Calculated properties

crystal, space group, case, method, result
MnCoS2, P-4m2, -, r²SCAN+D3(BJ), density of states within about 0.2 eV of the Fermi level 0.584 states/eV per atom; mean Fermi velocity 2.405 10⁵ m/s
cadmium selenide, R3m, "neutral Se-site vacancy (VSe) (site 1 of 3), 24-atom cell, Se-rich", MACE-MPA-0+D3(BJ) (machine-learned potential), formation energy 2.63 eV
Sc4Pt2PdAg, R-3m, "neutral Sc-site vacancy (VSc) (8-fold site), 32-atom cell", BEEF-vdW, density of states within about 0.4 eV of the Fermi level 0.715 states/eV per atom
Sr4TaSbN2O6, Amm2, -, PBEsol, volume 14.6 Å³ per atom
Pt5InGe, P4/mmm, "neutral Pt vacancy (12-fold site), 28-atom cell", r2SCAN, density of states within about 0.4 eV of the Fermi level 0.384 states/eV per atom
Hf5Fe4Ga(110) surface, P4/mmm, 8.8 Å film, HSE06, magnetic moment 0.40 μB per atom
CrTe2I, C2/m, -, rVV10, lowest optical phonon at the zone centre (negative if imaginary) 47.16 cm⁻¹
lithium metazirconate(010) surface, Cmmm, 9.5 Å film, HSEsol, ionization energy 7.06 eV